We ran GGA-PBEsol on the (100) surface of ZrSiTe in P4/nmm (5.5 Å film) and found that its vacuum work function is 4.51 eV.